First-principles data

Crystal, System, Method, Remark, ¹⁷O isotropic hyperfine coupling constant [MHz], Smallest-magnitude principal value of the ¹⁷O hyperfine tensor [MHz], Principal value of A(¹⁷O) with the second-largest magnitude [MHz], ¹⁷O HFC tensor principal value of greatest magnitude [MHz]
amorphous InGaZnO4 with a low mass density of 5.24 g cm⁻³, "O atom (neighbours Zn at 1.98 Å (which has 4 O), Ga at 2.13 Å (4 O), In at 2.17 Å (5 O), In at 2.25 Å (5 O); 2.69 Å from the defect) at an O vacancy (charge +1; the missing O was bonded to 2 Ga and 1 Zn; nearest metals Ga at 1.8 Å, Zn at 2.1 Å, Ga at 2.5 Å, In at 3.4 Å and In at 3.7 Å)", LAK on r²SCAN geometries, not checked against measurements; a learned potential made the glass; this form is never the stable one in HSE06, -73.7, -62.6, -62.9, -95.4